First-principles data

K2Ni3S4 (Fddd), p-type transport
functional: HSE06 + SOC
thermoelectric power at 600 K and a carrier density of 1e+18 cm⁻³: 704 uV/K
thermoelectric power at 600 K and a carrier density of 1e+19 cm⁻³: 506 uV/K
thermoelectric power at 600 K and a carrier density of 1e+20 cm⁻³: 308 uV/K
thermoelectric power at 600 K and a carrier density of 1e+21 cm⁻³: 115 uV/K

ilmenite-type TiSnO3, p-type transport
functional: HSE06 + SOC
thermoelectric power at 600 K and a carrier density of 1e+18 cm⁻³: 477 uV/K
thermoelectric power at 600 K and a carrier density of 1e+19 cm⁻³: 282 uV/K
thermoelectric power at 600 K and a carrier density of 1e+20 cm⁻³: 114 uV/K

ThReB4 (Cmmm), holes
functional: HSE06 + SOC
thermoelectric power at 600 K and a carrier density of 1e+18 cm⁻³: -8 uV/K
thermoelectric power at 600 K and a carrier density of 1e+19 cm⁻³: -8 uV/K
thermoelectric power at 600 K and a carrier density of 1e+20 cm⁻³: -9 uV/K
thermoelectric power at 600 K and a carrier density of 1e+21 cm⁻³: -10 uV/K

YAgMgTe3 (P21/m), holes
functional: HSE06 + SOC
thermoelectric power at 600 K and a carrier density of 1e+18 cm⁻³: 539 uV/K
thermoelectric power at 600 K and a carrier density of 1e+19 cm⁻³: 345 uV/K
thermoelectric power at 600 K and a carrier density of 1e+20 cm⁻³: 183 uV/K
thermoelectric power at 600 K and a carrier density of 1e+21 cm⁻³: 76 uV/K

3R-MoSe2 (R3m), electrons
functional: r2SCAN + SOC
remark: The undoped crystal's own electrons and holes change the coefficient by 10 μV/K or more up to 10¹⁸ per cm³ at 900 K, and the second set's often at heavier doping and lower temperature too. Those values hang on the gap, and on giving electrons and holes the same relaxation time. r2SCAN usually makes a gap too narrow. HSE06 gives these bands a gap of 1.37 eV
thermoelectric power at 600 K and a carrier density of 1e+18 cm⁻³: -716 uV/K
thermoelectric power at 600 K and a carrier density of 1e+19 cm⁻³: -518 uV/K
thermoelectric power at 600 K and a carrier density of 1e+20 cm⁻³: -324 uV/K
thermoelectric power at 600 K and a carrier density of 1e+21 cm⁻³: -152 uV/K

Sr5Si2N6 (C2/c), p-type transport
functional: HSE06 + SOC
thermoelectric power at 600 K and a carrier density of 1e+18 cm⁻³: 651 uV/K
thermoelectric power at 600 K and a carrier density of 1e+19 cm⁻³: 453 uV/K
thermoelectric power at 600 K and a carrier density of 1e+20 cm⁻³: 259 uV/K
thermoelectric power at 600 K and a carrier density of 1e+21 cm⁻³: 95 uV/K

monoclinic rubidium tantalate, electrons in the conduction band
functional: HSE06 + SOC
thermoelectric power at 600 K and a carrier density of 1e+18 cm⁻³: -697 uV/K
thermoelectric power at 600 K and a carrier density of 1e+19 cm⁻³: -499 uV/K
thermoelectric power at 600 K and a carrier density of 1e+20 cm⁻³: -300 uV/K
thermoelectric power at 600 K and a carrier density of 1e+21 cm⁻³: -94 uV/K

GeSiSe3 (C2/m), electrons
functional: HSE06 + SOC
thermoelectric power at 600 K and a carrier density of 1e+18 cm⁻³: -511 uV/K
thermoelectric power at 600 K and a carrier density of 1e+19 cm⁻³: -315 uV/K
thermoelectric power at 600 K and a carrier density of 1e+20 cm⁻³: -138 uV/K
thermoelectric power at 600 K and a carrier density of 1e+21 cm⁻³: -70 uV/K

lanthanum ammonium sulfate (P2_1/m), p-type transport
functional: r2SCAN + SOC
remark: The holes are so heavy that they may hop rather than move in bands, which the calculation assumes
thermoelectric power at 600 K and a carrier density of 1e+18 cm⁻³: 852 uV/K
thermoelectric power at 600 K and a carrier density of 1e+19 cm⁻³: 654 uV/K
thermoelectric power at 600 K and a carrier density of 1e+20 cm⁻³: 456 uV/K
thermoelectric power at 600 K and a carrier density of 1e+21 cm⁻³: 260 uV/K

HfSnO4 (Cmmm), p-type transport
functional: r2SCAN + SOC
thermoelectric power at 600 K and a carrier density of 1e+18 cm⁻³: 662 uV/K
thermoelectric power at 600 K and a carrier density of 1e+19 cm⁻³: 465 uV/K
thermoelectric power at 600 K and a carrier density of 1e+20 cm⁻³: 271 uV/K
thermoelectric power at 600 K and a carrier density of 1e+21 cm⁻³: 110 uV/K

lithium orthogermanate (Cmcm), electrons in the conduction band
functional: r2SCAN + SOC
thermoelectric power at 600 K and a carrier density of 1e+18 cm⁻³: -514 uV/K
thermoelectric power at 600 K and a carrier density of 1e+19 cm⁻³: -318 uV/K
thermoelectric power at 600 K and a carrier density of 1e+20 cm⁻³: -140 uV/K

MgSc2SnO6 (R3), p-type transport
functional: r2SCAN + SOC
thermoelectric power at 600 K and a carrier density of 1e+18 cm⁻³: 877 uV/K
thermoelectric power at 600 K and a carrier density of 1e+19 cm⁻³: 678 uV/K
thermoelectric power at 600 K and a carrier density of 1e+20 cm⁻³: 480 uV/K
thermoelectric power at 600 K and a carrier density of 1e+21 cm⁻³: 281 uV/K

Ba2CaPd3O6 (Fmmm), electrons
functional: r2SCAN + SOC
thermoelectric power at 600 K and a carrier density of 1e+18 cm⁻³: -786 uV/K
thermoelectric power at 600 K and a carrier density of 1e+19 cm⁻³: -587 uV/K
thermoelectric power at 600 K and a carrier density of 1e+20 cm⁻³: -388 uV/K
thermoelectric power at 600 K and a carrier density of 1e+21 cm⁻³: -187 uV/K

chalcostibite copper antimony disulphide (Pnma), electrons in the conduction band
functional: HSE06 + SOC
thermoelectric power at 600 K and a carrier density of 1e+18 cm⁻³: -702 uV/K
thermoelectric power at 600 K and a carrier density of 1e+19 cm⁻³: -504 uV/K
thermoelectric power at 600 K and a carrier density of 1e+20 cm⁻³: -308 uV/K
thermoelectric power at 600 K and a carrier density of 1e+21 cm⁻³: -125 uV/K

PtSi3As2 (P1), p-type transport
functional: HSE06 + SOC
thermoelectric power at 600 K and a carrier density of 1e+18 cm⁻³: 605 uV/K
thermoelectric power at 600 K and a carrier density of 1e+19 cm⁻³: 410 uV/K
thermoelectric power at 600 K and a carrier density of 1e+20 cm⁻³: 225 uV/K
thermoelectric power at 600 K and a carrier density of 1e+21 cm⁻³: 81 uV/K

Sr3Al4O9 (P-1), electrons in the conduction band
functional: HSE06 + SOC
thermoelectric power at 600 K and a carrier density of 1e+18 cm⁻³: -474 uV/K
thermoelectric power at 600 K and a carrier density of 1e+19 cm⁻³: -280 uV/K
thermoelectric power at 600 K and a carrier density of 1e+20 cm⁻³: -110 uV/K

PdSb2F12 (P-1), holes
functional: r2SCAN + SOC
remark: The undoped crystal's own electrons and holes change the coefficient by 10 μV/K or more up to 10¹⁹ per cm³ at 600 K and up to 10²⁰ at 900 K, and the second set's often at heavier doping and lower temperature too. Those values, of which some even have their sign reversed, hang on the gap, and on giving electrons and holes the same relaxation time. r2SCAN usually makes a gap too narrow. HSE06 gives these bands a gap of 2.87 eV; The holes are so heavy that they may hop rather than move in bands, which the calculation assumes
thermoelectric power at 600 K and a carrier density of 1e+18 cm⁻³: -120 uV/K
thermoelectric power at 600 K and a carrier density of 1e+19 cm⁻³: 563 uV/K
thermoelectric power at 600 K and a carrier density of 1e+20 cm⁻³: 398 uV/K
thermoelectric power at 600 K and a carrier density of 1e+21 cm⁻³: 192 uV/K

CaZr4O9 (C2/m), electrons in the conduction band
functional: r2SCAN + SOC
thermoelectric power at 600 K and a carrier density of 1e+18 cm⁻³: -606 uV/K
thermoelectric power at 600 K and a carrier density of 1e+19 cm⁻³: -408 uV/K
thermoelectric power at 600 K and a carrier density of 1e+20 cm⁻³: -212 uV/K
thermoelectric power at 600 K and a carrier density of 1e+21 cm⁻³: -42 uV/K

Lu2MgGe2 (P4/mbm), holes
functional: HSE06 + SOC
thermoelectric power at 600 K and a carrier density of 1e+18 cm⁻³: 6 uV/K
thermoelectric power at 600 K and a carrier density of 1e+19 cm⁻³: 6 uV/K
thermoelectric power at 600 K and a carrier density of 1e+20 cm⁻³: 5 uV/K
thermoelectric power at 600 K and a carrier density of 1e+21 cm⁻³: 3 uV/K

tantalum(IV) oxide (I4_1/a), p-type transport
functional: HSE06 + SOC
thermoelectric power at 600 K and a carrier density of 1e+18 cm⁻³: 770 uV/K
thermoelectric power at 600 K and a carrier density of 1e+19 cm⁻³: 573 uV/K
thermoelectric power at 600 K and a carrier density of 1e+20 cm⁻³: 375 uV/K
thermoelectric power at 600 K and a carrier density of 1e+21 cm⁻³: 179 uV/K

CuInZrS3 (Cmcm), holes
functional: HSE06 + SOC
thermoelectric power at 600 K and a carrier density of 1e+18 cm⁻³: 579 uV/K
thermoelectric power at 600 K and a carrier density of 1e+19 cm⁻³: 381 uV/K
thermoelectric power at 600 K and a carrier density of 1e+20 cm⁻³: 193 uV/K
thermoelectric power at 600 K and a carrier density of 1e+21 cm⁻³: 51 uV/K

MgGaRhO4 (Imma), holes
functional: r2SCAN + SOC
remark: The undoped crystal's own electrons and holes change the coefficient by 10 μV/K or more up to 10¹⁸ per cm³ at 900 K, and the second set's often at heavier doping and lower temperature too. Those values hang on the gap, and on giving electrons and holes the same relaxation time. r2SCAN usually makes a gap too narrow. HSE06 gives these bands a gap of 2.60 eV
thermoelectric power at 600 K and a carrier density of 1e+18 cm⁻³: 672 uV/K
thermoelectric power at 600 K and a carrier density of 1e+19 cm⁻³: 474 uV/K
thermoelectric power at 600 K and a carrier density of 1e+20 cm⁻³: 279 uV/K
thermoelectric power at 600 K and a carrier density of 1e+21 cm⁻³: 112 uV/K

delafossite AgRhO2 (R-3m), electrons
functional: r2SCAN + SOC
remark: The undoped crystal's own electrons and holes change the coefficient by 10 μV/K or more up to 10¹⁹ per cm³ at 900 K, and the second set's often at heavier doping and lower temperature too. Those values hang on the gap, and on giving electrons and holes the same relaxation time. r2SCAN usually makes a gap too narrow. HSE06 gives these bands a gap of 2.12 eV
thermoelectric power at 600 K and a carrier density of 1e+18 cm⁻³: -644 uV/K
thermoelectric power at 600 K and a carrier density of 1e+19 cm⁻³: -453 uV/K
thermoelectric power at 600 K and a carrier density of 1e+20 cm⁻³: -260 uV/K
thermoelectric power at 600 K and a carrier density of 1e+21 cm⁻³: -98 uV/K

Ca2MgAsP (Cmc2_1), p-type transport
functional: r2SCAN + SOC
thermoelectric power at 600 K and a carrier density of 1e+18 cm⁻³: 644 uV/K
thermoelectric power at 600 K and a carrier density of 1e+19 cm⁻³: 447 uV/K
thermoelectric power at 600 K and a carrier density of 1e+20 cm⁻³: 259 uV/K
thermoelectric power at 600 K and a carrier density of 1e+21 cm⁻³: 114 uV/K

Mg4HgS5 (R3m), holes
functional: HSE06 + SOC
thermoelectric power at 600 K and a carrier density of 1e+18 cm⁻³: 618 uV/K
thermoelectric power at 600 K and a carrier density of 1e+19 cm⁻³: 420 uV/K
thermoelectric power at 600 K and a carrier density of 1e+20 cm⁻³: 221 uV/K
thermoelectric power at 600 K and a carrier density of 1e+21 cm⁻³: 47 uV/K

TiCoP (Pnma), p-type transport
functional: r2SCAN + SOC
remark: The undoped crystal's own electrons and holes change the coefficient by 10 μV/K or more up to 10²¹ per cm³ at 300 K, up to 10²¹ at 600 K and up to 10²¹ at 900 K, and the second set's often at heavier doping and lower temperature too. Those values, of which some even have their sign reversed, hang on the overlap, and on giving electrons and holes the same relaxation time. r2SCAN can close a real gap. HSE06 gives these bands no gap
thermoelectric power at 600 K and a carrier density of 1e+18 cm⁻³: -7 uV/K
thermoelectric power at 600 K and a carrier density of 1e+19 cm⁻³: -6 uV/K
thermoelectric power at 600 K and a carrier density of 1e+20 cm⁻³: -2 uV/K
thermoelectric power at 600 K and a carrier density of 1e+21 cm⁻³: 35 uV/K

SrBiO3 (R3), electrons in the conduction band
functional: HSE06 + SOC
thermoelectric power at 600 K and a carrier density of 1e+18 cm⁻³: -784 uV/K
thermoelectric power at 600 K and a carrier density of 1e+19 cm⁻³: -585 uV/K
thermoelectric power at 600 K and a carrier density of 1e+20 cm⁻³: -387 uV/K
thermoelectric power at 600 K and a carrier density of 1e+21 cm⁻³: -186 uV/K

sodium chlorate (P2_13), p-type transport
functional: HSE06 + SOC
remark: The holes are so heavy that they may hop rather than move in bands, which the calculation assumes
thermoelectric power at 600 K and a carrier density of 1e+18 cm⁻³: 837 uV/K
thermoelectric power at 600 K and a carrier density of 1e+19 cm⁻³: 638 uV/K
thermoelectric power at 600 K and a carrier density of 1e+20 cm⁻³: 440 uV/K
thermoelectric power at 600 K and a carrier density of 1e+21 cm⁻³: 238 uV/K

BaIn2Se2S2 (Cccm), p-type transport
functional: HSE06 + SOC
thermoelectric power at 600 K and a carrier density of 1e+18 cm⁻³: 625 uV/K
thermoelectric power at 600 K and a carrier density of 1e+19 cm⁻³: 428 uV/K
thermoelectric power at 600 K and a carrier density of 1e+20 cm⁻³: 242 uV/K
thermoelectric power at 600 K and a carrier density of 1e+21 cm⁻³: 101 uV/K

LiBaAlF6 (P2_1/c), electrons in the conduction band
functional: r2SCAN + SOC
thermoelectric power at 600 K and a carrier density of 1e+18 cm⁻³: -513 uV/K
thermoelectric power at 600 K and a carrier density of 1e+19 cm⁻³: -317 uV/K
thermoelectric power at 600 K and a carrier density of 1e+20 cm⁻³: -139 uV/K

YHfSbO6 (P-31c), electrons in the conduction band
functional: HSE06 + SOC
thermoelectric power at 600 K and a carrier density of 1e+18 cm⁻³: -537 uV/K
thermoelectric power at 600 K and a carrier density of 1e+19 cm⁻³: -342 uV/K
thermoelectric power at 600 K and a carrier density of 1e+20 cm⁻³: -177 uV/K
thermoelectric power at 600 K and a carrier density of 1e+21 cm⁻³: -115 uV/K

Sr3P3N7 (P2/c), holes
functional: HSE06 + SOC
thermoelectric power at 600 K and a carrier density of 1e+18 cm⁻³: 720 uV/K
thermoelectric power at 600 K and a carrier density of 1e+19 cm⁻³: 521 uV/K
thermoelectric power at 600 K and a carrier density of 1e+20 cm⁻³: 324 uV/K
thermoelectric power at 600 K and a carrier density of 1e+21 cm⁻³: 131 uV/K